- H₄Si₆CO₁₂ (space group No. 166): an optimally tuned hybrid (PBE-based) calculated difference between the minimum direct gap and the fundamental gap with the optimally tuned hybrid functional 0.00 eV, SR exact-exchange weight from optimal tuning 39.8 %, quadratic spread of the Wannier function used to tune the functional 1.14 Å²
- Ti5Be2B4 (space group Immm): r2SCAN incompressibility 166 GPa
- Cu₂Eu₃P₂N (space group No. 166): r2SCAN crystallographic density Dx 7.27 g/cm3, energy relative to the most stable decomposition products 51 meV per atom, crystal binding energy relative to isolated atoms 4.24 eV per atom, total density of states (TDOS) at EF 0.99 per eV per atom
- Li₅SiP₃ (space group No. 44): r2SCAN heat of formation -0.70 eV per atom
- cotunnite-type ZrO2 (space group Pnma): r2SCAN crystallographic density Dx 6.74 g/cm3, energy relative to the most stable decomposition products 89 meV per atom, crystal binding energy relative to isolated atoms 7.44 eV per atom; vs experimental value: ZrO2 (monoclinic, P21/c): cohesive energy 7.562 eV per atom (0 K); ZrO2 (phase not stated): density 6.1 g/cm³ (ceramic, hot isostatically pressed)
- MnNi₃Li₄O₈ (space group No. 166): r2SCAN crystallographic density Dx 4.77 g/cm3, energy relative to the most stable decomposition products 22 meV per atom, crystal binding energy relative to isolated atoms 4.64 eV per atom, total density of states (TDOS) at EF 0.27 per eV per atom
- OsRe₃ScSi₂ (space group No. 38): PBEsol full-QHA αV/3 at 300 K (PBEsol) 5.7 ppm/°C, PBEsol percentage of the other modes' thermal expansion cancelled at 300 K by phonons that stiffen on expansion 0.0 %
- Al₂CuCo₃Mn₂ (space group No. 224): r2SCAN heat of formation -0.34 eV per atom
- InRh₂Y₂ (space group No. 127): r2SCAN modulus of rigidity 33.8 GPa, Young's modulus 92 GPa
- ilmenite FeTiO3 (space group R-3): r2SCAN incompressibility 200 GPa; vs experimental value: bulk modulus 170 GPa (ilmenite, refined with K' = 8)
- Rh₂KTe₂ (space group No. 139): r2SCAN+rVV10 atomic volume 24.4 Å³ per atom
- Sc3NiC4 (space group Immm): r2SCAN crystallographic density Dx 4.52 g/cm3, energy relative to the most stable decomposition products -11 meV per atom, crystal binding energy relative to isolated atoms 6.44 eV per atom, total density of states (TDOS) at EF 0.21 per eV per atom
- K₂₈Rb₉Cl₃₇ (space group No. 115): r2SCAN+rVV10 atomic volume 35.0 Å³ per atom
- LiFe(SO4)2 (space group P21/c): r2SCAN atomic volume 11.3 Å³ per atom
- Ta₃FeS₆ (space group No. 182): r2SCAN (remark: the magnetic order is undecided) magnetic moment per atom 0.35 μ_B/atom
- CoZn₂O₃ (space group No. 36): r2SCAN heat of formation -1.44 eV per atom
- ScFeSrO₄ (space group No. 12): r2SCAN+U crystallographic density Dx 4.98 g/cm3, energy relative to the most stable decomposition products 73 meV per atom
- Ho2Tl (space group P63/mmc): PBE (remark: 4f moments left out) maximum on-site magnetic moment 0.15 Bohr magnetons, μ_0M_s 0.06 T, magnitude of the spin polarisation of the Fermi-level density of states 36 %, magnetic energy difference ΔE = E_other − EFM (lowest-energy other order) 2 meV per magnetic atom
- ZnThSnBr8 (space group I-4): r2SCAN heat of formation -1.37 eV per atom
- MnBaON (space group No. 129): r2SCAN crystallographic density Dx 6.17 g/cm3, crystal binding energy relative to isolated atoms 4.90 eV per atom
- rubidium iodide (space group No. 216): HSE06 calculated Eg^dir 4.78 eV; vs experimental value: RbI (NaCl structure, Fm-3m): band gap 6.3 eV
- InBiSe₂ (space group No. 164): r2SCAN+rVV10 crystallographic density Dx 6.91 g/cm3, crystal binding energy relative to isolated atoms 3.06 eV per atom
- KOH·3H₂O (space group No. 35): r2SCAN+rVV10 heat of formation -1.18 eV per atom
- Zr5AlSb3 (space group P63/mcm): PET-MAD corrected by r2SCAN volumetric latent heat ρL_f (with ρ of the cold crystal) 2.13 kJ/cm³
- Mn5CuAu3 (space group C2): r2SCAN heat of formation -0.27 eV per atom
- MoZr₄Si₃ (space group No. 140): r2SCAN incompressibility 154 GPa
- Be₃ZnO₄ (space group No. 186): r2SCAN atomic volume 8.0 Å³ per atom
- CsBaInTe3 (space group Cmcm): PBE atomic volume 47.5 Å³ per atom
- CoVP (space group No. 62): PBE modulus of rigidity 122 GPa, Young's modulus 311 GPa
- NpLaF₆ (space group No. 38): r2SCAN heat of formation -4.32 eV per atom
- SnLaSe (space group No. 129): r2SCAN+rVV10 heat of formation -1.56 eV per atom
- PbNbSe3 (space group Pma2): r2SCAN crystallographic density Dx 6.72 g/cm3, energy relative to the most stable decomposition products 47 meV per atom, crystal binding energy relative to isolated atoms 4.19 eV per atom, total density of states (TDOS) at EF 0.38 per eV per atom